DFT results

RaMgPH (space group P3m1) by DFT-HSE06 (remark: without LO-TO splitting) → highest optical phonon frequency at Γ 1017 cm-1
AgGaSSe (space group R3m) by rVV10 → cell volume per atom 24.8 Å³/atom